Calculated properties

Formula	System	Method	Remark	ΔQ (+2/0) [amu^½ Å]
missing O atom near the interface of amorphous Al₂O₃ with amorphous SiO₂	3.0 Å deep in the a-SiO₂ layer measured from interface 2, bonded to 2 Si	HSE06	one site in one model; not converged with the cell's size; this method missed its lab check; includes rebonding	20.4